DFT results

Calculations on CuBSe$_{2}$ (C2/m) with r2SCAN yield a plasma frequency of 2.69 eV, a rms Fermi velocity of 5.78 ×10⁵ m/s, a resistivity times mean free path of 41.2 ×10⁻¹⁶ Ω m², a lowest plasma frequency of 1.35 eV, a highest plasma frequency of 4.12 eV and a resistivity times mean free path along best axis of 18.6 ×10⁻¹⁶ Ω m².
Calculations on C15b Ni$_{4}$MgGd with r2SCAN yield a plasma frequency of 3.50 eV, a rms Fermi velocity of 3.70 ×10⁵ m/s, a resistivity times mean free path of 15.6 ×10⁻¹⁶ Ω m² and a spin polarisation of current of 27 %.
Calculations on Al$_{3}$Pu$_{2}$Ge (R-3m) with r2SCAN yield a plasma frequency of 2.02 eV, a rms Fermi velocity of 2.00 ×10⁵ m/s, a resistivity times mean free path of 27.4 ×10⁻¹⁶ Ω m², a lowest plasma frequency of 1.96 eV, a highest plasma frequency of 2.14 eV and a resistivity times mean free path along best axis of 26.9 ×10⁻¹⁶ Ω m².
Calculations on Y2Sc2CSb2 (I4/mmm) with r2SCAN yield a plasma frequency of 2.82 eV, a rms Fermi velocity of 3.51 ×10⁵ m/s, a resistivity times mean free path of 23.5 ×10⁻¹⁶ Ω m², a lowest plasma frequency of 2.64 eV, a highest plasma frequency of 2.90 eV and a resistivity times mean free path along best axis of 22.7 ×10⁻¹⁶ Ω m².
With r2SCAN, we obtain for Li2As (P-62c) a plasma frequency of 3.10 eV, a rms Fermi velocity of 5.82 ×10⁵ m/s, a resistivity times mean free path of 48.6 ×10⁻¹⁶ Ω m², a lowest plasma frequency of 0.43 eV, a highest plasma frequency of 5.34 eV and a resistivity times mean free path along best axis of 17.7 ×10⁻¹⁶ Ω m².
Calculations on CdNaCs$_{2}$F$_{6}$ (Fm-3m) with r2SCAN yield a plasma frequency of 0.70 eV, a rms Fermi velocity of 0.66 ×10⁵ m/s, a resistivity times mean free path of 78.6 ×10⁻¹⁶ Ω m² and a spin polarisation of current of -100 %.
With r2SCAN, we obtain for InAgPtRh (F-43m) a plasma frequency of 5.26 eV, a rms Fermi velocity of 9.63 ×10⁵ m/s and a resistivity times mean free path of 17.3 ×10⁻¹⁶ Ω m².
Calculations on Ga$_{2}$RuZr (P2$_{1}$/m) with r2SCAN yield a plasma frequency of 3.60 eV, a rms Fermi velocity of 3.86 ×10⁵ m/s, a resistivity times mean free path of 16.3 ×10⁻¹⁶ Ω m², a lowest plasma frequency of 2.52 eV, a highest plasma frequency of 4.24 eV and a resistivity times mean free path along best axis of 12.6 ×10⁻¹⁶ Ω m².